Calculated properties

r²SCAN run on Au3Bi3Te5Se in Cm, no. 8 finished: E_form = -0.11 eV per atom
MACE-MPA-0 (machine-learned potential) run on Ti2AuAg in Pmm2, no. 25 finished: E_form = -0.15 eV per atom
MACE-MPA-0 (machine-learned potential) run on Sr2Mo2CP2 in C2/m, no. 12 finished: E_form = -0.63 eV per atom
LDA run on ordered CoGa0.8Al0.2 in P4/mmm, no. 123 (remark: doubtful: it includes the strain energy of another functional's geometry) finished: E_form = -0.45 eV per atom
LDA run on LaRuSnSi in P2_1/m, no. 11 (remark: doubtful: it includes the strain energy of another functional's geometry) finished: E_form = -0.79 eV per atom
r²SCAN run on NbMoCo in P1, no. 1 (remark: doubtful: it includes the strain energy of another functional's geometry) finished: E_form = 0.19 eV per atom
LAK run on AuBiOS in Cmme, no. 67 (remark: doubtful: it includes the strain energy of another functional's geometry) finished: E_form = -0.73 eV per atom
PBEsol run on AgCuHgGeTe4 in C2, C2 order finished: E_form = -0.01 eV per atom
r²SCAN run on Re3ZrS4Te4 in R3m finished: E_form = -0.61 eV per atom
PBEsol run on ordered Hf0.8Zr0.2Ni in P4/mmm, no. 123 finished: E_form = -0.43 eV per atom
mBEEF run on TaC in F-43m finished: E_form = -0.09 eV per atom [observed: TaC (Fm-3m): formation enthalpy -144.1 kJ/mol (298 K)]
LAK run on LaPdAs in P-6m2, no. 187 finished: E_form = -1.30 eV per atom
TM run on ordered CuS0.25Te0.75 in P4mm, no. 99 (remark: doubtful: it includes the strain energy of another functional's geometry) finished: E_form = -0.07 eV per atom
PBEsol run on CsNiBr3 in P63/mmc finished: E_form = -1.10 eV per atom
PBEsol run on Co2NiAl in P4/mmm, no. 123 finished: E_form = -0.26 eV per atom
SCAN+rVV10 run on Sc5RuAu4 in P4/mmm, no. 123 finished: E_form = -1.02 eV per atom
MACE-MPA-0 (machine-learned potential) run on MgGeAl2In2Se8 in Cm, no. 8 finished: E_form = -0.64 eV per atom
WC run on GaAlNSb in Pmc2_1, no. 26 finished: E_form = -0.36 eV per atom
SevenNet-0 (machine-learned potential) run on SrCa3Co2Ag2N2 in Fmmm finished: E_form = -0.42 eV per atom
r²SCAN+D3(BJ) run on CaZnGe in P63/mmc (remark: doubtful: it includes the strain energy of another functional's geometry) finished: E_form = -0.63 eV per atom
LDA run on CoReSe4 in Cmmm, no. 65 finished: E_form = 0.03 eV per atom
PBEsol run on Ca2ZrO4 in I4/mmm, no. 139 finished: E_form = -3.16 eV per atom
r²SCAN run on Pb2WTiO6 in C2/m finished: E_form = -2.11 eV per atom
RPA@r²SCAN run on NaLiWO4 in I-4, no. 82 finished: E_form = -2.24 eV per atom